According to detailed balance with unit sticking on rev-vdW-DF2, fluorine adatom on the (110) face of IrAl with both aluminum and iridium in the terminating layer (remark: this method missed its lab check on binding energies) has a log10 k_des (s⁻¹) at 200 °C of -33.5, a log10 k_des (s⁻¹) at 300 °C of -25.2 and a log10 k_des (s⁻¹) at 400 °C of -19.4.

According to detailed balance with unit sticking on rev-vdW-DF2, SiH₃CH₃ adspecies on the Si termination of tetragonal MoSi₂(112) (remark: this method missed its lab check on binding energies) has a log10 k_des (s⁻¹) at 200 °C of 11.8, a log10 k_des (s⁻¹) at 300 °C of 12.2 and a log10 k_des (s⁻¹) at 400 °C of 12.4.

At the detailed balance with unit sticking on RPBE//rev-vdW-DF2 level, N₂ on Ni-terminated δ-Ni₂Si(100), indexed with b < a < c (remark: the same calculation in rev-vdW-DF2 missed its lab check on binding energies) shows a log10 k_des (s⁻¹) at 200 °C of 9.7, a log10 k_des (s⁻¹) at 300 °C of 10.6 and a log10 k_des (s⁻¹) at 400 °C of 11.2.

At the detailed balance with unit sticking on rev-vdW-DF2 level, SiI3N(CH3)2 adsorbed on Si-terminated NbSi2(10-12) (remark: this method missed its lab check on binding energies) shows a log10 k_des (s⁻¹) at 200 °C of 8.2, a log10 k_des (s⁻¹) at 300 °C of 10.0 and a log10 k_des (s⁻¹) at 400 °C of 11.3.

At the detailed balance with unit sticking on RPBE//rev-vdW-DF2 level, AlCl/Mo(110) (remark: the same calculation in rev-vdW-DF2 missed its lab check on binding energies; some starts fell apart, so it may be short-lived) shows a log10 k_des (s⁻¹) at 200 °C of -9.2, a log10 k_des (s⁻¹) at 300 °C of -4.9 and a log10 k_des (s⁻¹) at 400 °C of -1.9.

According to detailed balance with unit sticking on rev-vdW-DF2, Ti(N(CH3)2)3Cp adsorbed on Si/Ti-terminated C54-TiSi2(131) (axes a < b < c) (remark: this method missed its lab check on binding energies; some starts fell apart, so it may be short-lived) has a log10 k_des (s⁻¹) at 200 °C of -1.7, a log10 k_des (s⁻¹) at 300 °C of 2.0 and a log10 k_des (s⁻¹) at 400 °C of 4.6.

According to detailed balance with unit sticking on optB88-vdW//rev-vdW-DF2, CF₂CCHCCF(ads) on Al-terminated CuAl₂(001), θ phase (remark: the same calculation in rev-vdW-DF2 missed its lab check on binding energies) has a log10 k_des (s⁻¹) at 200 °C of -29.6, a log10 k_des (s⁻¹) at 300 °C of -20.9 and a log10 k_des (s⁻¹) at 400 °C of -14.9.

According to detailed balance with unit sticking on r2SCAN+rVV10//rev-vdW-DF2, AlH₂F/Ru(0001) (remark: the same calculation in rev-vdW-DF2 missed its lab check on binding energies) has a log10 k_des (s⁻¹) at 200 °C of -25.5, a log10 k_des (s⁻¹) at 300 °C of -18.2 and a log10 k_des (s⁻¹) at 400 °C of -13.1.

According to detailed balance with unit sticking on optB88-vdW//rev-vdW-DF2, AlF₂I(ads) on Al₃Ta(110) with Al termination (remark: the same calculation in rev-vdW-DF2 missed its lab check on binding energies) has a log10 k_des (s⁻¹) at 200 °C of -8.6, a log10 k_des (s⁻¹) at 300 °C of -4.1 and a log10 k_des (s⁻¹) at 400 °C of -0.9.

According to detailed balance with unit sticking on optB88-vdW//rev-vdW-DF2, Al(C₂H₅)₂I on Al-terminated γ-TiAl(110) (remark: the same calculation in rev-vdW-DF2 missed its lab check on binding energies; some starts fell apart, so it may be short-lived) has a log10 k_des (s⁻¹) at 200 °C of 3.3, a log10 k_des (s⁻¹) at 300 °C of 5.9 and a log10 k_des (s⁻¹) at 400 °C of 7.7.

At the detailed balance with unit sticking on optB88-vdW//rev-vdW-DF2 level, the HfCl₄/HfSi(210) adsorption system (Si-terminated surface, crystal axes chosen so that b < c < a) (remark: the same calculation in rev-vdW-DF2 missed its lab check on binding energies) shows a log10 k_des (s⁻¹) at 200 °C of -10.5, a log10 k_des (s⁻¹) at 300 °C of -5.6 and a log10 k_des (s⁻¹) at 400 °C of -2.3.

According to detailed balance with unit sticking on r2SCAN+rVV10//rev-vdW-DF2, AlH2(EtCp) adsorbed on Al/Co-terminated CoAl(110) (remark: the same calculation in rev-vdW-DF2 missed its lab check on binding energies; some starts fell apart, so it may be short-lived; the slab's lower magnetic state isn't used) has a log10 k_des (s⁻¹) at 200 °C of -29.1, a log10 k_des (s⁻¹) at 300 °C of -20.5 and a log10 k_des (s⁻¹) at 400 °C of -14.5.

At the detailed balance with unit sticking on rev-vdW-DF2 level, CH₃NCCH₂ adsorbed on Si-terminated MnP-type RhSi(011) (axes b < a < c) (remark: this method missed its lab check on binding energies) shows a log10 k_des (s⁻¹) at 200 °C of -4.3, a log10 k_des (s⁻¹) at 300 °C of -0.3 and a log10 k_des (s⁻¹) at 400 °C of 2.5.

At the detailed balance with unit sticking on optB88-vdW//rev-vdW-DF2 level, atomic Zn adsorbed on Cu(111) (remark: the same calculation in rev-vdW-DF2 missed its lab check on binding energies) shows a log10 k_des (s⁻¹) at 200 °C of 2.6, a log10 k_des (s⁻¹) at 300 °C of 4.5 and a log10 k_des (s⁻¹) at 400 °C of 5.9.

At the detailed balance with unit sticking on rev-vdW-DF2 level, the ring species cyclo[C(CH₂CH₃)(SiCl₃)CHCHCHCH] adsorbed on Si-terminated IrSi(011), axes ordered b < a < c (remark: this method missed its lab check on binding energies) shows a log10 k_des (s⁻¹) at 200 °C of 0.6, a log10 k_des (s⁻¹) at 300 °C of 4.0 and a log10 k_des (s⁻¹) at 400 °C of 6.3.

At the detailed balance with unit sticking on RPBE//rev-vdW-DF2 level, AlH2Cp adsorbed on Al-terminated Al3Ti(110) (remark: the same calculation in rev-vdW-DF2 missed its lab check on binding energies) shows a log10 k_des (s⁻¹) at 200 °C of 4.6, a log10 k_des (s⁻¹) at 300 °C of 6.9 and a log10 k_des (s⁻¹) at 400 °C of 8.5.

According to detailed balance with unit sticking on optB88-vdW//rev-vdW-DF2, N2H4 adsorbed on Rh(111) (remark: the same calculation in rev-vdW-DF2 missed its lab check on binding energies) has a log10 k_des (s⁻¹) at 200 °C of 1.5, a log10 k_des (s⁻¹) at 300 °C of 4.2 and a log10 k_des (s⁻¹) at 400 °C of 6.0.

At the detailed balance with unit sticking on RPBE//rev-vdW-DF2 level, Al(N(CH₃)₂)Cl₂* on Al/Ni-terminated NiAl(110) (remark: the same calculation in rev-vdW-DF2 missed its lab check on binding energies) shows a log10 k_des (s⁻¹) at 200 °C of 9.2, a log10 k_des (s⁻¹) at 300 °C of 10.7 and a log10 k_des (s⁻¹) at 400 °C of 11.7.

At the detailed balance with unit sticking on optB88-vdW//rev-vdW-DF2 level, CO2 adsorbed on N/Ti-terminated TiN(100) (remark: the same calculation in rev-vdW-DF2 missed its lab check on binding energies) shows a log10 k_des (s⁻¹) at 200 °C of 7.6, a log10 k_des (s⁻¹) at 300 °C of 9.1 and a log10 k_des (s⁻¹) at 400 °C of 10.2.

At the detailed balance with unit sticking on optB88-vdW//rev-vdW-DF2 level, iPr-dad adsorbed on Ni(111) (iPr-dad: 1,4-diisopropyl-1,4-diazabutadiene) (remark: the same calculation in rev-vdW-DF2 missed its lab check on binding energies) shows a log10 k_des (s⁻¹) at 200 °C of -7.9, a log10 k_des (s⁻¹) at 300 °C of -3.1 and a log10 k_des (s⁻¹) at 400 °C of 0.3.

According to detailed balance with unit sticking on rev-vdW-DF2, adsorbed CH₃C(CH₂)CH₃ on β-phase Mo₂N(001) with a mixed Mo–N termination (remark: this method missed its lab check on binding energies) has a log10 k_des (s⁻¹) at 200 °C of 2.5, a log10 k_des (s⁻¹) at 300 °C of 5.1 and a log10 k_des (s⁻¹) at 400 °C of 6.9.

At the detailed balance with unit sticking on RPBE//rev-vdW-DF2 level, HCHO adsorbed on Ni/Si-terminated NiSi(111) (remark: the same calculation in rev-vdW-DF2 missed its lab check on binding energies) shows a log10 k_des (s⁻¹) at 200 °C of 1.2, a log10 k_des (s⁻¹) at 300 °C of 3.9 and a log10 k_des (s⁻¹) at 400 °C of 5.9.

At the detailed balance with unit sticking on rev-vdW-DF2 level, SiHBr₃/W(110) (remark: this method missed its lab check on binding energies; some starts fell apart, so it may be short-lived) shows a log10 k_des (s⁻¹) at 200 °C of 7.3, a log10 k_des (s⁻¹) at 300 °C of 8.8 and a log10 k_des (s⁻¹) at 400 °C of 9.9.

According to detailed balance with unit sticking on optB88-vdW//rev-vdW-DF2, adsorbed cyclic CH(CH₂CH₃)CH₂CH₂CH₂CH₂ on the CoSi₂(110) surface exposing both Co and Si (remark: the same calculation in rev-vdW-DF2 missed its lab check on binding energies) has a log10 k_des (s⁻¹) at 200 °C of 8.9, a log10 k_des (s⁻¹) at 300 °C of 10.3 and a log10 k_des (s⁻¹) at 400 °C of 11.3.